Computed values

Task: estimate the rSCAN result for ilmenite CdSnO₃ (remark: doubtful).
Answer: hole mass (harmonic mean over directions) 2.727 m_e

Task: estimate the MS2 result for PbMg5S3Se3 in Cm (at 8 GPa).
Answer: hole mass (harmonic mean over directions) 0.813 m_e